First-principles data

formula & symmetry & method & V/N [Å3/atom] \\
\hline
Mn5VCl12 & C2/m & r2SCAN+U+rVV10 & 23 \\
orthorhombic Pd8CuGa2 & Immm & r2SCAN & 15 \\